DFT results

Calculations on Si substituting for Ga (site 2 of 2) in In2Ga2AlSb5 (C2) (1 in 6) with DFT (LDA) yield a calculated gap between filled and empty levels of 0.000 eV.

With DFT (PBEsol), we obtain for the neutral Zn vacancy in spinel ZnMn2O4 (28 atoms per supercell) (remark: not the ground state) a calculated gap between filled and empty levels of 0.000 eV.

With PBE0, we obtain for the neutral Li vacancy (next to 6 Li, 3 N and 1 O) in Li16Nb2N8O (No. 148) (27 atoms per supercell) a calculated gap between filled and empty levels of 0.000 eV, a net spin moment of the cell of 1 μB and a largest spin moment on one atom of 0.223 μB.

With r2SCAN+rVV10, we obtain for the neutral Al vacancy (site 2 of 2) in In3Al2As5 (No. 160) (40 atoms per supercell) a calculated gap between filled and empty levels of 0.000 eV.

With DFT (PBEsol), we obtain for an As-on-Ge substitution in B20 CoGe (No. 198) (on 1 of 16 sublattice sites) a calculated gap between filled and empty levels of 0.000 eV.

Calculations on a P-on-S substitution (site 3 of 5) in a sheet of HfSn2S5Se (P doping level: 20%) with DFT (PBE) yield a calculated gap between filled and empty levels of 0.000 eV.

Calculations on a neutral native P interstitial in NaCdP (No. 186) (24 atoms per supercell) with PBEsol+D3 (remark: doubtful: the moment doesn't fit the electron count, so bands are partly filled on this k-mesh) yield a calculated gap between filled and empty levels of 0.000 eV.

Calculations on Sr substituting for Ba (4-fold site) in Ba2Ge (Pnma) (6.25% Sr) with PBE+D3 (remark: doubtful: the k-points may have missed a band edge, or a crossing of bands) yield a calculated gap between filled and empty levels of 0.060 eV.

With DFT (LDA), we obtain for a neutral H interstitial in NbO2 (I41/a) (24-atom cell) a calculated gap between filled and empty levels of 0.000 eV.

Calculations on a Cd-on-Bi substitution (site 2 of 2) in MgBi2TiS6 (No. 146) (on 1 of 6 sublattice sites) with PBEsol0 yield a calculated gap between filled and empty levels of 0.000 eV.

With DFT (PBEsol), we obtain for a neutral Sb-on-Bi antisite defect in Ge2BiSbTe5 (No. 8) (36 atoms per supercell) a calculated gap between filled and empty levels of 0.036 eV.

With HSE03, we obtain for the neutral H vacancy (site 1 of 2) in tetragonal LiH2N (64 atoms per supercell) a calculated gap between filled and empty levels of 2.463 eV, a net spin moment of the cell of 1 μB and a largest spin moment on one atom of 0.588 μB.

Calculations on a Cl-on-S substitution in Cd2SSe (No. 123) (on 1 of 8 sublattice sites) with DFT (PBE) yield a calculated gap between filled and empty levels of 0.000 eV.

With PBE+D3, we obtain for a Pb-on-Ga substitution (site 3 of 5) in Ga5AlN6 (No. 8) (on 1 of 15 sublattice sites) a calculated gap between filled and empty levels of 0.000 eV.

With PBE0, we obtain for an As-on-Se substitution (next to 3 Ti) in ZrTiS2Se2 (No. 156) (As doping level: 12.5%) a calculated gap between filled and empty levels of 0.000 eV.

Calculations on the neutral Ga vacancy (site 1 of 6) in Ga3SbAs2 (No. 156) (48 atoms per supercell) with DFT (LDA) yield a calculated gap between filled and empty levels of 0.000 eV.

With PBEsol+D3(BJ), we obtain for a P-on-As substitution in CuAu-I-type Ga2SbAs (on 1 of 8 sublattice sites) a calculated gap between filled and empty levels of 0.000 eV.

With PBE0@PBE, we obtain for substitutional O in 3R graphite (C) (on 1 of 32 sublattice sites) a calculated gap between filled and empty levels of 1.395 eV.

Calculations on a N-on-O substitution (site 1 of 6) in GaAl3O6 (No. 8) (on 1 of 18 sublattice sites) with PBE0@PBE yield a calculated gap between filled and empty levels of 3.910 eV, a net spin moment of the cell of 1 μB and a largest spin moment on one atom of 0.289 μB.

With DFT (PBEsol), we obtain for the neutral Si vacancy (site 1 of 2) in Mg4SnGeSi2N8 (No. 1) (32 atoms per supercell) (remark: doubtful) a calculated gap between filled and empty levels of 0.354 eV.

Calculations on a S-on-P substitution (site 1 of 4) in In5P4As (No. 160) (S doping level: 25%) with DFT (LDA) yield a calculated gap between filled and empty levels of 0.000 eV.

Calculations on GaAlAsSb (No. 160) with LAK yield a calculated gap between filled and empty levels of 0.116 eV.

With DFT (r2SCAN), we obtain for P substituting for Si (site 1 of 10) in SnGeSi10 (Cm) (1 in 30) a calculated gap between filled and empty levels of 0.000 eV.

With r2SCAN+rVV10, we obtain for a neutral Mo vacancy (next to 6 S) in MoSSe (P-6m2) (24-atom cell) (remark: doubtful: the moment doesn't fit the electron count, so bands are partly filled on this k-mesh) a calculated gap between filled and empty levels of 0.000 eV.